formula; system; method; remark; result
hydroxylated α-cristobalite SiO2(101) (single silanols, 4.9 OH/nm²); "surface O atom (bonded to H and Si, and to Hf of the adsorbate; level with the adsorbate-free surface's top heavy atom) beside reacted Hf(OEt)4 (turned into C8H21HfO4 (with H from the slab, on O)), 0.61 nm⁻² coverage"; r2SCAN+rVV10; other products may be lower; "bond length O-H 0.97 Å; bond length O-Si 1.65 Å; bond length O-Hf (to the adsorbate) 2.47 Å"
hydroxylated monoclinic HfO2(-111), with 2.3 terminal OH and 2.3 bridging OH per nm²; "surface O atom (bonded to H and 2 Hf; 0.3 Å below the adsorbate-free surface's top heavy atom) beside intact adsorbed O3, coverage 0.76 per nm²"; r2SCAN+rVV10; -; "bond length O-H 0.96 Å; shortest bond length O-Hf 2.19 Å; longest bond length O-Hf 2.29 Å"